First-principles data

## bare ruthenium (0001) substrate, band of the rock of CH3 bonded to N (the highest in wavenumber of 3 such; one mode per cell) at the reacting site after the step SiMe3* → SiMe2* + Me* (earlier: SiMe3(NMe2) dissociates at its bond to NMe2), supercell cross-section 1.0 nm²
r2SCAN+rVV10 results
remark: such values missed their lab check in r2SCAN+rVV10; the product may have lower forms
vibrational frequency in the harmonic approximation: 1207 cm^-1
harmonic wavenumber with deuterium substituted for hydrogen: 1059 cm^-1

## hafnium zirconate (HfZrO<sub>4</sub>) (Pc), tantalum substitutional on hafnium paired with an aluminum substitutional on hafnium (TaHf–AlHf), polar orthorhombic phase, Hf and Zr in alternate (001) planes, charge +1, spin 1/2, about C1 symmetry, nucleus: Zr with 7 O at 2.01 to 2.37 Å, 2.37 Å from the atom with the most spin
PBEsol on HSE06 geometries results
remark: the isotropic part lacks core polarization
⁹¹Zr anisotropic hyperfine coupling constant b (A∥ = a + 2b): -0.61 MHz

## Ge(100)-(2×1), with one OH and one H on each dimer, and every OH on the same side of the row, reaction O-H* + Ti(NMe2)4 → O-Ti(NMe2)3* + HNMe2 (first ligand exchange), 1.28 nm² cell
r2SCAN+rVV10 results
remark: this method missed its lab check on barriers; a lower path may exist
activation energy with respect to the adsorbed reactant: 0.08 eV
ΔE<sub>TS</sub> with reactants at infinite separation as reference: -0.90 eV
reverse activation energy from the adsorbed products: 0.68 eV
overall activation energy, largest rise from any state to a later one, with desorption included: 0.18 eV

## V_O + F near the interface of a-La<sub>2</sub>O<sub>3</sub> on a-SiO<sub>2</sub>, in the amorphous La<sub>2</sub>O<sub>3</sub>, 2.4 Å away from interface 1
HSE06 results
remark: one site in one model
integrated spin density in charge state 0: 1 Bohr magnetons
shortest bond length of the F atom, to La, charge state 0: 2.488 angstrom
IAO partial charge on F (charge state 0): -0.57 e
maximum Hirshfeld spin moment on a single atom (La), charge state 0: 0.20 Bohr magnetons

## m-zirconium oxide, nitrogen substitutional on oxygen paired with a carbon substitutional on oxygen (NO–CO), charge +2, spin 1/2, on the O site with 3 Zr at a mean 2.09 Å and the O site with 3 Zr at a mean 2.09 Å, about C1 symmetry, nucleus: Zr with 5 O at 2.06 to 2.18 Å, 1 N at 2.28 Å and 1 C at 2.29 Å, 2.29 Å from the atom with the most spin
HSE06 results
net unpaired spin inside the atomic Voronoi polyhedron: 0.177 electrons
integrated s spin density inside the atomic PAW sphere: 0.013 electrons
N<sub>p</sub>↑ − N<sub>p</sub>↓ in the atom's PAW sphere: 0.008 electrons
atomic d spin population ρ<sub>d</sub> (PAW sphere): 0.118 electrons
f-orbital spin population in the atom's PAW sphere: 0.002 electrons

## ZnTe (F-43m), P on Te's site, charge -1
r2SCAN results
P displacement from the ideal lattice site: 0.01 angstrom

## the gas-phase abstraction Ir(EtCp)(CO)2 + NH2 → Ir(cyclo[C(CHCH3)CHCHCHCH])(CO)2 + NH3
ωB97X-D3(BJ) results
entropy change from separated reactants to the transition state on the doublet potential energy surface at 298 K and 1 bar: -144.9 J/(mol K)
ZPE contribution to ΔH‡ relative to the separated reactants on the doublet surface: -2.3 kJ/mol

## gas-phase ion-pair formation e⁻ + Sb(NMe2) → Sb⁻ + NMe2⁺ (rearranged) + e⁻
CCSD(T)//ωB97X-D3(BJ) results
remark: not checked against measurements; a ground state's spin is unsure
thermodynamic energy threshold E<sub>thr</sub> at 0 K: 6.55 eV

## OH-terminated amorphous HfO<sub>2</sub> (6.7 OH nm⁻²), band of the bend of OH bonded to two Hf (the higher in wavenumber of 2 such; one mode per cell) at the reacting site after the step O-H* + SiMe3(NMe2) → O-SiMe3* + HNMe2, supercell cross-section 1.2 nm²
r2SCAN+rVV10 results
remark: not checked against measurements; one small patch, and a learned potential made the glass; the product may have lower forms
surface-normal component of the infrared intensity per cell: 0.3 km/mol

## gaseous BiI3, name: bismuth triiodide
binary-encounter-Bethe (BEB) theory on Hartree-Fock orbitals with an ωB97M-V threshold results
remark: this method missed its lab check
peak total electron-impact ionisation cross-section: 20.3 Å²

## NH<sub>2</sub>/OH/NH-terminated a-Si<sub>2</sub>N<sub>2</sub>O (1.7, 3.4 and 3.4 groups/nm², respectively), etch step (*O)2Si(OH)2 + H2O(g) → (*O)Si(OH)3 + *OH (H2O breaking the Si-O back bond, with a neighbouring group of the surface as the proton's relay; once the site has reacted with 1 H2O), at the silicon atom originally bound to oxygen at 1.60, 1.63, 1.63 and 1.63 Å, with the 1.63 Å bond being cleaved, 1.18 nm² slab model
r2SCAN+rVV10 results
remark: its edge-sharing tetrahedra may be unusually reactive; one patch of a glass that a learned potential made; one site of one small amorphous model; the surface is metastable, as it has a lower form
zero-point energy difference, product minus isolated reactants: 0.09 eV

## IrF<sub>6</sub>(ads) → IrF<sub>5</sub>(ads) + F(ads) on Ir(111) at an O precoverage of 7.8 nm⁻², cell cross-section 1.03 nm^2
rev-vdW-DF2 results
length of the breaking Ir-F bond in the transition state: 2.68 angstrom
abs(ν<sub>imag</sub>) at the TS, rigid slab: 98 cm^-1
Bader charge on the adsorbate in the transition state (net): -1.28 e
ΔZPE‡ (forward): 0.00 eV

## SrO termination of the clean tetragonal SrTiO<sub>3</sub>(001) surface, etch step PF3(g) → F (on 3 Sr and 1 Ti) + PF2 (on 1 O and 2 Sr), with the surface's Ti-O, Sr-O and Sr-O parted (PF3 breaking its P-F bond), 1.21 nm^2 surface supercell
r2SCAN+rVV10 results
remark: the saddle covers only a later part of the step; the saddle may be that of another motion
QTAIM charge of the reacting Sr atom in the transition state: 1.66 e
QTAIM charge of the reacting O atom in the transition state: -1.56 e
QTAIM charge of the reacting P atom in the transition state: 2.34 e
QTAIM charge of the reacting F atom in the transition state: -0.85 e

## solution-phase reaction H<sub>3</sub>PO<sub>4</sub> + Si(OH)<sub>2</sub>(CH<sub>2</sub>OH)(OSiH<sub>3</sub>) → Si(OH)<sub>2</sub>(CH<sub>2</sub>OH)(OP(O)(OH)<sub>2</sub>) + SiH<sub>3</sub>(OH) (solvent: water), undissociated solutes at 1 mol L⁻¹ in pure water, no explicit solvent molecules
r2SCAN-D4/SMD//B3LYP-D4 results
remark: checked against only a few measurements
Gibbs free energy change for the reaction at 25 °C: -2.8 kJ/mol

## clean (001) face of TiSi<sub>2</sub> in the C54 structure, surface Ti atom (bonded to 8 Si, and to Cl of the adsorbate; 0.1 Å above the adsorbate-free surface's top heavy atom; one of 2 alike) beside reacted MoCl5 (split into Cl3Mo (on Si and Ti) and 2 × Cl (on Ti)), surface coverage 0.64 nm⁻²
r2SCAN on r2SCAN+rVV10 geometries results
remark: the thin slab distorts; the surface is metastable, as it has a lower form; may be in another magnetic state; other products may be lower
Bader charge on Ti in the ground state: 1.40 e
Bader charge on Ti in the core-hole state, including the charge of the hole: 0.99 e

## amorphous InGaO_x (In/Ga = 3/1), O atom (bonded to 4 In at 2.15 to 2.21 Å), quenched, defect-free, sample ID 5
LAK on r2SCAN geometries results
remark: such values missed their lab check; a learned potential made the glass
¹⁷O QCC (C_Q): -1.66 MHz